Calculated properties

Formula; Symmetry; Case; Method; Remark; Result
AgCu2PS4; I-42m; Mn_Cu center, 1 in 8; PBEsol+SOC; -; "net spin magnetization integrated over the cell 3.998 Bohr magnetons; highest spin magnetic moment among all atomic sites 3.547 Bohr magnetons; maximum magnitude of the site-projected orbital moment 0.031 Bohr magnetons"
ordered In0.4Ga0.6N; Imm2; Cd_Ga center (site 2 of 2), 1 in 9; mTASK; doubtful: the moment doesn't fit the electron count, so bands are partly filled on this k-mesh; "net spin magnetization integrated over the cell 0.834 Bohr magnetons; highest spin magnetic moment among all atomic sites 0.155 Bohr magnetons"
Hf3N2O3; Cmc21; neutral Va_N center (3-fold site), 32-atom cell; r2SCAN meta-GGA; -; "net spin magnetization integrated over the cell 1 Bohr magnetons; highest spin magnetic moment among all atomic sites 0.081 Bohr magnetons"
InGa5Sb6; P2; Ti substituting for Ga (site 2 of 3), 1 in 10; r2SCAN meta-GGA; -; "net spin magnetization integrated over the cell 1 Bohr magnetons; highest spin magnetic moment among all atomic sites 0.936 Bohr magnetons"